DFT results

At the GGA-PBEsol level, SrNi5P2 (Immm, #71) (compare: mixture) shows a band gap in PBEsol of 0.00 eV.